Compound  Space group  Case  Functional  Remark  Result
cubic Ti-Ir-Mg-Al compound TiIrMgAl  F-43m  -  PBEsol  -  lowest optical-branch frequency at the BZ center (negative for an imaginary mode) 174.4 cm⁻¹; lattice thermal conductivity at room temperature, averaged over x, y and z 10.07 W m⁻¹ K⁻¹; average lattice thermal conductivity of the isotopically pure crystal at room temperature 10.20 W m⁻¹ K⁻¹
orthorhombic ordered Mg0.75Zn0.25O  Pmm2  at 16 GPa  PET-OMat-S (machine-learned potential)  -  lattice thermal conductivity at room temperature, averaged over x, y and z 38.33 W m⁻¹ K⁻¹; average lattice thermal conductivity of the isotopically pure crystal at room temperature 40.32 W m⁻¹ K⁻¹
tetragonal ordered Mg0.5Cd0.5Se  P-4m2  -3.6% biaxial strain in the (001) plane  r2SCAN  -  energy difference ΔE with respect to the unstrained lattice 11.22 meV/atom; direction-averaged in-plane stress σip (positive for tension) -1.827 GPa
Li2HgSnTe4  I-42m  -  r2SCAN  -  lowest optical-branch frequency at the BZ center (negative for an imaginary mode) 31.94 cm⁻¹; κph ∥ c at room temperature 1.205 W m⁻¹ K⁻¹; average lattice thermal conductivity of the isotopically pure crystal at room temperature 1.667 W m⁻¹ K⁻¹
cubic Mg6TiO8 (magnesium titanium oxide)  Fm-3m  -  HSE06  -  unit-cell parameter a 8.423 Å; ρ 3.575 g cm⁻³; mean distance to the closest neighbouring atom 2.031 Å; minimum first-shell distance around O 1.945 Å; longest O bond length in the first coordination shell 2.112 Å
cubic Mg-Hf-Ru-Cu compound MgHfRuCu  F-43m  -  rSCAN  -  DOS near EF (about ±0.2 eV) 0.608 states/eV per atom; mean magnitude of the group velocity on the Fermi surface 4.813 10⁵ m/s
tetragonal Sc-Cu-Au-In compound Sc6CuAuIn4  I4/mmm  +3% biaxial strain in the (001) plane  vdW-DF3-opt2  -  DOS near EF (about ±0.4 eV) 0.835 states/eV per atom
rhombohedral Lu6CoO12 (lutetium cobalt oxide)  R-3  -  r2SCAN  -  volume per atom 12.2 Å³/atom
orthorhombic ordered ZrS1.5Te0.5  Pmn21  -  rVV10  -  volume per atom 26.2 Å³/atom
cubic Mg-Rh-In compound MgRh2In  Fm-3m  -  r2SCAN  without LO-TO splitting  highest Γ-point phonon frequency 283 cm⁻¹
dhcp palladium  P63/mmc  +0.8% uniaxial strain along [11-20]  HSE12s  -  lowest optical-branch frequency at the BZ center (negative for an imaginary mode) 28.35 cm⁻¹
tetragonal YIn2GaN4 (yttrium indium gallium nitride)  P-42m  -  HSE06  -  volume per atom 15.0 Å³/atom